{"compound": "Zr2Ti", "space_group": "P-62m", "method": "DFT-r2SCAN", "atomic volume [Å^3/atom]": 21.5}
{"compound": "CaAs", "space_group": "P-62m", "method": "DFT-PBE", "magnetization M [μB per atom]": 0.00}
{"compound": "BaSrFe2O5", "space_group": "C2", "method": "DFT-HSE06", "calculated min. direct gap [eV]": 4.31}
{"compound": "LiLuIn2", "space_group": "Fm-3m", "method": "DFT-r2SCAN", "ΔE_f [eV per atom]": -0.42}
{"compound": "Mg3O(CO3)2", "space_group": "P-62m", "method": "HSEsol", "ΔE_f [eV per atom]": -2.10}
{"compound": "Ba3CrTe5", "space_group": "P63/mcm", "method": "r²SCAN+rVV10", "atomic volume [Å^3/atom]": 33.4}
{"compound": "La2(CN2)NCl", "space_group": "Cmmm", "method": "DFT-PBE", "magnetization M [μB per atom]": 0.00}
{"compound": "RbLuS2", "space_group": "R-3m", "method": "DFT-PBE", "density [g/cm³]": 5.07, "E_hull (compound itself excluded from the hull) [meV per atom]": -171, "cohesive energy (E_coh) [eV per atom]": 4.59}